Simulation summary

[DFT-PBEsol] ordered FrAu3Se0.5S1.5 [Cm]: mean atomic volume = 29.6 Å3/atom
[HSE12s] MoO6Pb3 [R-3]: mean atomic volume = 16.3 Å3/atom
[PET-MAD-S 1.6 (machine-learned potential)] ordered Hf0.5Zr0.5NbSi [I4mm]: mean atomic volume = 18.0 Å3/atom
[SevenNet-0 (machine-learned potential)] strontium hexafluorogermanate [Fm-3m]: mean atomic volume = 19.1 Å3/atom
[DFT-r2SCAN] CSiY3 [Pm-3m]: mean atomic volume = 22.1 Å3/atom
[DFT-r2SCAN] F6PdSr [Fm-3m], biaxially strained by +2% in the (001) plane: mean atomic volume = 20.6 Å3/atom
[optB88-vdW] zinc orthostannate [Cmmm]: mean atomic volume = 12.3 Å3/atom
[DFT (LDA)] Ag2GeHgS3Se [Cm]: mean atomic volume = 22.5 Å3/atom